DFT results

## the gas-phase ligand exchange WOCl4 + SiH2Cl2 → WH(O)Cl3 + SiHCl3
PW6B95-D3(BJ)//ωB97X-D3(BJ) results
remark: not checked against measurements
Δ‡H at 298 K (singlet PES, referenced to separated reactants): 63.4 kJ mol⁻¹

## gas-phase reaction GeH3(OtBu) → GeH3(OH) + Me2C=CH2
r2SCAN-D4//PBE0-D3(BJ) results
remark: not checked against measurements
ΔH^‡(298 K), single step: 215.8 kJ mol⁻¹